DFT results

- a-HfO$_2$ with a surface OH coverage of 6.7 per nm², reaction Hf(NMe2)4 → HfC8H24N4(H)* (in which the surface's O-H bond parts, with what it took from the surface in brackets; Hf(NMe2)4 = tetrakis(dimethylamido)hafnium) at a full inhibitor layer of HCOOH (bound by HCOOH + OH* → CHO2* + H2O; 6.7 per nm²), less one molecule per cell,, 1.19 nm² cell: r2SCAN+rVV10 (remark: an unconfirmed saddle; one patch of a glass that a learned potential made) Bader charge on the reacting O atom in the transition state -1.30 e, Bader charge on the reacting H atom in the transition state 0.59 e, Bader charge on the reacting N atom in the transition state -1.25 e
- a-SiO$_2$ with a surface OH coverage of 4.1 per nm², reaction O-H* + MoO2Cl2 → O-MoO2Cl* + HCl at a full inhibitor layer of phenol (bound by phenol + OH* → C6H5O* + H2O; 4.1 per nm²), less one molecule per cell,, 1.45 nm² cell: r2SCAN+rVV10 (remark: one patch of a glass that a learned potential made; the slab has a lower form) Bader charge on the reacting O atom in the transition state -1.44 e, Bader charge on the reacting H atom in the transition state 0.46 e, Bader charge on the reacting Mo atom in the transition state 2.54 e, Bader charge on the reacting Cl atom in the transition state -0.43 e
- amorphous WO3 with 4.1 OH per nm² (a model of tungsten's native oxide), carrying the product of O-H* + RuCpEt(CO)2 → O-Ru(C5H5)(CO)2* + C2H6, reaction Ru(C5H5)(CO)2* + H2 → RuH(C5H5)(CO)2* + H* (with that H on an atom that held the fragment, and then RuC7H6O2 leaves to the gas), 1.46 nm² cell: r2SCAN+rVV10 (remark: one patch of a glass that a learned potential made; the precursor's own reaction is doubtful) Bader charge on the reacting O atom in the transition state -0.97 e, Bader charge on the reacting Ru atom in the transition state 0.95 e
- a-Al$_2$O$_3$ with a surface OH coverage of 7.2 per nm², reaction O-H* + MoCl5 → O-MoCl4* + HCl at a full inhibitor layer of (dimethylamino)dimethyl(3,3,3-trifluoropropyl)silane (bound by SiMe2(C2H4CF3)(NMe2) + H* → SiC5H10F3* + C2H7N; 1.8 per nm²), 1.11 nm² cell: r2SCAN+rVV10 (remark: an unconfirmed saddle; one patch of a glass that a learned potential made; the slab has a lower form) Bader charge on the reacting O atom in the transition state -1.26 e, Bader charge on the reacting Mo atom in the transition state 2.21 e, Bader charge on the reacting Cl atom in the transition state -0.51 e
- disordered RuO2 layer on Ru(0001), with 3.8 OH per nm² (a model of ruthenium's native oxide), reaction Ru(chd)(CO)3 → Ru(chd)(CO)2* + CO (Ru(chd)(CO)3 = tricarbonyl(1,3-cyclohexadiene)ruthenium), 1.57 nm² cell: r2SCAN+rVV10 (remark: a structure isn't fully relaxed; one patch of a glass that a learned potential made; other bonds change too) Bader charge on the reacting O atom in the transition state -0.86 e, Bader charge on the reacting Ru atom in the transition state 0.92 e, Bader charge on the reacting C atom in the transition state 1.19 e
- clean (110) surface of tungsten, reaction [C2H3O2]* + WF6 → F* + [C2H3O2]WF5* at a full inhibitor layer of acetic acid (bound by AcOH → C2H3O2* + ½ H2; 7.4 per nm²), 1.48 nm² cell: r2SCAN+rVV10 (remark: its electronic state is in doubt) Bader charge on the reacting O atom in the transition state -1.19 e, Bader charge on the reacting F atom in the transition state -0.73 e
- Mo native oxide, modeled as a-MoO$_3$ with 4.1 OH/nm², reaction O-[C6H11]* + Ru(EtCp)2 → O-Ru(EtCp)* + [C6H11]EtCp (Ru(EtCp)2 = bis(ethylcyclopentadienyl)ruthenium) at a full inhibitor layer of 3-hexyne (bound by hexyne + H* → C6H11*; 2.7 per nm²), less one molecule per cell,, 1.46 nm² cell: r2SCAN+rVV10 (remark: one patch of a glass that a learned potential made) Bader charge on the reacting O atom in the transition state -1.12 e, Bader charge on the reacting Ru atom in the transition state 0.83 e
- wurtzite-structure (B4) CoO(0001) with 5.7 bridging OH per nm², standing in for the native oxide of cobalt, reaction O-H* + Ru(tmm)(CO)3 → O-Ru(CO)3(tmm·H)* (Ru(tmm)(CO)3 = tricarbonyl(trimethylenemethane)ruthenium) at a full inhibitor layer of 3-hexyne (bound by hexyne + H* → C6H11*; 2.8 per nm²), less one molecule per cell,, 1.40 nm² cell: r2SCAN+rVV10 Bader charge on the reacting O atom in the transition state -1.18 e, Bader charge on the reacting H atom in the transition state 0.33 e, Bader charge on the reacting Ru atom in the transition state 1.06 e, Bader charge on the reacting C atom in the transition state -0.26 e
- hydroxylated rutile SnO$_2$ (110) slab with 4.7 terminal OH/nm² and 4.7 bridging OH/nm², reaction Ru(tmm)(CO)3 → Ru(tmm)(CO)2* + CO (Ru(tmm)(CO)3 = tricarbonyl(trimethylenemethane)ruthenium), 1.29 nm² cell: r2SCAN+rVV10 (remark: sensitive to the slab's thickness) Bader charge on the reacting O atom in the transition state -1.24 e, Bader charge on the reacting Ru atom in the transition state 0.88 e, Bader charge on the reacting C atom in the transition state 1.13 e
- bare Mo(110), reaction [C4H11O3Si]H* + MoCl5 → [C4H11O3Si]MoCl4* + HCl at a full inhibitor layer of butyltrihydroxysilane (bound by Si(nBu)(OH)3 → SiC4H11O3* + ½ H2; 5.2 per nm²), 1.54 nm² cell: r2SCAN+rVV10 (remark: an unconfirmed saddle; the reference layer relaxed to a lower form) Bader charge on the reacting O atom in the transition state -1.42 e, Bader charge on the reacting H atom in the transition state 0.38 e, Bader charge on the reacting Mo atom in the transition state 1.98 e, Bader charge on the reacting Cl atom in the transition state -0.40 e